First-principles data

According to HSE06, a substitutional nitrogen impurity (N_O) in amorphous InGaZnO4 (O site with Ga–O = 1.89 Å, Zn–O = 2.07, 2.15 Å and In–O = 2.13 Å before defect formation) (remark: a learned potential made the glass; not checked against measurements, and a related check on crystals missed; one site in one model) has a (+/-) CTL above the VBM of 1.84 eV. At the r2SCAN level, an O vacancy near the interface of SiO2 on the (0001) and (000-1) faces of 4H-SiC (4.3 Å into the amorphous SiO2 from interface 2, the C face, (000-1), of 4H-SiC against SiO2, at a site bonded to 2 Si, Fermi level at the VBM of 4H-SiC, against O2 molecules) (remark: one site in one model; not checked against measurements) shows a formation energy of the defect with charge q = 0 of 5.86 eV. According to r2SCAN+rVV10, the reaction 1/2 Cl2(g) → Cl(surface) on aluminum (111) surface, bare before adsorption, with 4.8 × 10¹⁴ Cl atoms/cm² adsorbed (0.83 nm² supercell) (remark: this method missed its lab check; a rebuilt layer, which a real surface needn't reach) has an avg. reaction energy, zero to current coverage of -2.27 eV and a mean energy change of the reaction on going from 3.6 nm⁻² to this coverage of -2.51 eV. According to r2SCAN+rVV10, a loss peak (mostly the antisymmetric C-H stretch of CH3 bonded to N) in the infrared difference spectrum (after less before, reacting groups only, field normal to the surface, 20 cm-1 line width) of the step O-Hf(C5H5)(NMe2)2* → O-HfH(C5H5)(NMe2)* + MeN=CH2 (earlier: HfCp(NMe2)3 binds at O-H and loses NMe2 as HNMe2) on α-cristobalite SiO2(101) with 4.9 single silanols per nm² (1.6 nm² cell) (remark: not checked against measurements; the product may have lower forms) has a magnitude of the negative IR difference peak per cell, as the intensity of one line of equal height of 42 km/mol. At the scalar-relativistic ωB97M-V level, an isolated pair of neutral Be atoms (lowest electronic state found, relative to the separate atoms) (remark: not checked against measurements) shows an energy relative to the separated atoms at R = 2 Å of 0.480 eV and an energy relative to the separated atoms at R = 2.2 Å of 0.185 eV. At the HSE06 level, an Au-on-Ga substitution in gallium(III) phosphide (total magnetization (μB): 2 for q = 0, 1 for q = -1) (remark: the spin is unsure; such energies were too low in their lab check) shows a vertical emission energy for recombination of a conduction band electron with the defect in charge state 0 of 1.54 eV, a vertical electron photoionization energy of the defect in charge state -1 of 1.83 eV, a vertical emission energy for radiative capture of a hole by the defect in charge state -1 of 0.43 eV and a vertical hole photoionization energy of the defect in charge state 0 of 0.72 eV. According to PBEsol ΔSCF on r2SCAN+rVV10 geometries, an I atom (bonded to 3 Mo of the surface) of reacted EtI (split into C2H5 (on Mo) and I (on Mo)) on bare Mo(110) (coverage 0.89 per nm²) (remark: not checked against measurements; other products may be lower) has a core-level I 3d5/2 binding-energy shift (relative to I bonded to C in gaseous EtI, after adding the adsorbate-free surface's work function) of -1.46 eV. At the r2SCAN on r2SCAN+rVV10 geometries level, an S atom (bonded to H and C, and to Hf of the surface) of intact adsorbed BuSH on amorphous HfO2 with a surface OH density of 6.7 nm⁻² (areal coverage of 0.84 per square nanometer) (remark: one small patch, and a learned potential made the glass) shows a ground-state Bader charge of S of -0.09 e, a Bader charge of S with the core hole (hole charge included) of -0.09 e and a Bader electron gain ΔN of the adsorbate in response to core ionization (overestimates the transferred charge) of 0.17. At the r2SCAN level, a free-standing 0.43 nm thick (100) film of Mo2N [I41/amd] (2 atomic layers, 300 K, current along [010]) (remark: not checked against measurements) shows a ballistic conductance per unit width G/W of 6.68 G₀/nm, a Sharvin conductance per unit cross section GSh/A of 1.22 ×10¹⁵ S/m², an area-normalized ballistic conductance relative to bulk of 1.32 and a CRTA conductivity divided by the bulk value at identical τ of 1.19. According to HSE06, a vanadium-on-In substitution in cubic indium sesquioxide (charge-state-specific ground-state geometry) (remark: not checked against measurements) has a lowest diagonal component of the elastic dipole tensor in its principal axes, for charge state +2 and a Fermi level at the valence band edge (positive if it swells the crystal) of -7.6 eV, an intermediate principal value of the force dipole tensor (elastic dipole, positive for dilation of the crystal) in the +2 charge state, EF at the valence band top of -7.4 eV and a largest principal value of the elastic dipole tensor in charge state +2 with the Fermi level at the VBM (positive for lattice expansion) of -3.3 eV. According to r2SCAN on r2SCAN+rVV10 geometries, a C atom (bonded to 3 H and N; one of 3 alike) of gaseous trimethylamine (NMe3) (free gas-phase molecule) has a ground-state Bader charge of C of 0.34 e and a Bader charge of C with the core hole (hole charge included) of -0.76 e. According to vdW-DF2, Hf(NEt2)4 adsorbed on Ru(0001), with a full layer of H in fcc hollows (undissociated, 0.63 molecules/nm²) (remark: not checked against measurements; at best metastable, as a reacted form is lower in r2SCAN+rVV10) has an energy of adsorption, negative when adsorption is favorable of -1.04 eV.